Simulation summary

| formula | symmetry | functional | result |
|---|---|---|---|
| SrLa2Ge6 | P6/mmm | r2SCAN meta-GGA | electrons per atom (filled shells, Ge 4p) 2.8; band centre from the Fermi level (filled shells, Ge 4p) -3.26 eV |
| Ta5W | Cmmm | r2SCAN meta-GGA | interband ε2 (0.5 eV) 90; interband ε2 (0.75 eV) 39; interband ε2 (1 eV) 18; interband ε2 (1.25 eV) 11; interband ε2 (1.5 eV) 8.9; interband ε2 (2 eV) 11 |
| lanthanum scandium boride LaScB12 | P4/mmm | r2SCAN meta-GGA | formation energy -0.4 eV/atom |
| Ag6Cu6Sb4TeSe12 | I-43m | r2SCAN+rVV10 | volume 25 Å³/atom |
| W3Al4Ge2 | C2 | r2SCAN meta-GGA | states at the Fermi level per eV per atom of its element (W 5d) 0.64; states at the Fermi level per eV per atom of its element (Al 3p) 0.073; states at the Fermi level per eV per atom of its element (Ge 4s) 0.015; states at the Fermi level per eV per atom of its element (Ge 4p) 0.048 |
| Mg-Pd-In compound Mg2Pd2In | P4/mbm | r2SCAN meta-GGA | plasma frequency 6.39 eV; rms Fermi velocity 8.77 ×10⁵ m/s; resistivity times mean free path 11.4 ×10⁻¹⁶ Ω m²; lowest plasma frequency 6.13 eV; highest plasma frequency 6.51 eV; resistivity times mean free path along best axis 11.2 ×10⁻¹⁶ Ω m² |
| Cu10Fe2Sb4S13 | I-42m | r2SCAN meta-GGA | net magnetic moment 0.0 μB/atom |
| Fr2In2(Te4O10)(TeO3)2 | P-1 | r2SCAN meta-GGA | volume 19 Å³/atom |
| Pt-Zn-Al compound Pt6Zn5Al | Immm | r2SCAN meta-GGA | electrons per atom (filled shells, Pt 5d) 9.3; band centre from the Fermi level (filled shells, Pt 5d) -3.69 eV; electrons per atom (filled shells, Zn 3d) 10; band centre from the Fermi level (filled shells, Zn 3d) -7.59 eV; electrons per atom (filled shells, Al 3p) 2.5; band centre from the Fermi level (filled shells, Al 3p) -5.00 eV |
| Zr2AlN | R-3m | r2SCAN meta-GGA | unscreened plasma energy of free electrons 4.15 eV; lowest plasmon 15.85 eV; sunlight absorbed by an opaque piece 45 %; daylight through a 10 nm film 20 %; width of hyperbolic range 0.00 eV; mean interband ε2 from 800 to 2500 nm 25 |
| C16H8Cl2CuN2O4 | P21 | r2SCAN+rVV10 | mean Bader charge (N) -1.33 e; mean Bader charge (H) 0.12 e; mean Bader charge (Cu) 1.13 e; mean Bader charge (C) 0.36 e; mean Bader charge (O) -1.18 e; mean Bader charge (Cl) -0.24 e |
| Sc-Rh-Ir compound Sc4RhIr3 | I4/mmm | r2SCAN meta-GGA | wavelength (dip in reflectance) 420 nm; reflectance (dip in reflectance) 28 % |